Simulation summary

## appearance of H⁺ from gaseous HONO under electron impact (co-products: NO2 + 2 e⁻), parent molecule: nitrous acid
CCSD(T)//ωB97X-D3(BJ) results
thermochemical reaction threshold ΔE(0 K): 16.94 eV

## one Cl atom replacing one Al atom 4.7 Å under the Al-terminated (001) face of theta-phase CuAl2
r2SCAN+rVV10 on rescaled rev-vdW-DF2 geometries results
remark: the same calculation in rev-vdW-DF2 missed its lab check on pure metals
substitution energy ΔE_sub (Cl source: HCl gas minus 0.5 H2, Al sink: solid Al): 2.06 eV

## dissociative electron attachment to gas-phase SiF3(OSiH3) forming SiH3O⁻ and SiF3
ωB97M-V//ωB97X-D3(BJ) results
remark: not checked against measurements
thermochemical reaction threshold ΔE(0 K): 3.02 eV

## polar orthorhombic (Pca21) ZrO2 with Ti on 6.25% of the cation sites, (001) thin film, in-plane biaxial strain -3%, one Zr30Ti2O64 quasirandom supercell, homogeneous ferroelectric switching with the path passing through the tetragonal polymorph
r2SCAN+rVV10 results
remark: this method missed its lab check; real films switch at far lower fields
intrinsic Ec from the steepest slope of the path (forward): 12.7 MV/cm
Ec (intrinsic, max. path slope, backward): 12.9 MV/cm

## MoO2Br2* → MoO2Br* + Br* on Mo(110) precovered with 10.7 O/nm², lateral cell area: 1.12 nm²
RPBE//rev-vdW-DF2 results
remark: the layer rearranges into a higher form than its reference, and a lower one may exist; the layer has a lower arrangement that the search missed; the barrier may be too high, as the path starts above the reactants' lowest state
activation energy of the reverse reaction from the separately adsorbed products: 1.27 eV

## pristine RuAl(110), surface Al atom (bonded to 6 Ru and 3 Al, and to Cl of the adsorbate; level with the adsorbate-free surface's top heavy atom) beside reacted AlCl3 (split into AlCl2 (on Ru) and Cl (on Al and Ru)), surface concentration Γ = 1.00 nm⁻²
r2SCAN ΔSCF on r2SCAN+rVV10 geometries results
remark: its lab check passed, but had no case like this; other products may be lower
Al 2p3/2 binding energy shift relative to the substrate peak: 0.85 eV
initial-state contribution to the substrate-referenced aluminum 2p3/2 binding-energy shift: 0.92 eV
screening component of the substrate-referenced aluminum 2p3/2 binding-energy shift: -0.07 eV

## SiH3SiH2SiH2(ads) → SiH2SiH2(ads) + SiH3(ads) on NbSi2(10-12) with Si termination
harmonic transition-state theory on rev-vdW-DF2 results
remark: this method missed its lab check on barriers; an adsorbate has partly split
log10 of the site-normalized backward rate constant in s⁻¹ at unit coverages, 300 °C: 3.6

## amorphous HfO2/amorphous Al2O3 heterostructure, Al atom (bonded to 4 O at 1.73 to 1.85 Å; 2.0 Å from the defect's centre; 1.4 Å into the amorphous Al2O3 from the interface) at an O vacancy (charge +2; 0.5 Å into the amorphous Al2O3 from the interface) in a stack
PBEsol ΔSCF on HSE06 geometries results
remark: atoms' shifts narrowly missed their lab check; one small model of the interface; includes a wider rearrangement of the stack; the frozen core made Al's shifts 12% off in test molecules
EB − ⟨EB⟩ for Al 2p (average taken inside the amorphous Al2O3 without the defect): 0.77 eV
Al 2p ΔBE (initial-state part, ref. mean BE inside a-Al2O3 without the defect): 0.96 eV
Al 2p final-state shift, referenced to the mean peak position in the interior of the pristine amorphous Al2O3: -0.19 eV

## an isolated pair of neutral Tc and Lu atoms, lowest electronic state found, relative to the separate atoms
scalar-relativistic PBE0 results
remark: not checked against measurements
pair potential V(r) at r = 1.4 Å: 24.91 eV
pair potential V(r) at r = 1.5 Å: 13.72 eV
pair potential V(r) at r = 1.6 Å: 7.088 eV
pair potential V(r) at r = 1.8 Å: 0.620 eV
pair potential V(r) at r = 2 Å: -1.792 eV

## zinc blende SiGe, chromium-for-silicon substitution (Cr_Si), ordered compound, not a random alloy, M_tot(q = 0) = 2 μB, M_tot(q = -1) = 3 μB
DD-r2SCAN results
remark: may be a broken-symmetry spin state; such values missed their lab check
reorganization energy in charge state 0, from the optimized geometry of charge state -1: 0.13 eV
Huang–Rhys S of the final charge state 0 after a vertical transition at the geometry of charge state -1: 10
accepting-mode phonon energy ħΩ for charge state 0, along the 0/-1 configuration coordinate: 13 meV
reorganization energy in charge state -1, from the optimized geometry of charge state 0: 0.12 eV
Huang–Rhys S of the final charge state -1 after a vertical transition at the geometry of charge state 0: 9.7
accepting-mode phonon energy ħΩ for charge state -1, along the 0/-1 configuration coordinate: 12 meV

## gas-phase reaction MoCl5 + SiH(NH2)3 → MoHCl4 + SiCl(NH2)3, second reactant: a molecular model of a hydride on nitride; surface modeled: silicon nitride
PBE0-D3(BJ)//ωB97X-D3(BJ) results
remark: not checked against measurements
ΔH‡ (298 K, doublet path, vs. separated reactants): -15.3 kJ/mol

## one Fe atom on a free-standing trigonal-prismatic (1H) WS2 monolayer missing two adjacent S atoms from its upper face, adsorbed state for incidence from below
r2SCAN+rVV10 results
remark: this method missed its lab check
h above the central plane of the sheet: -2.64 Å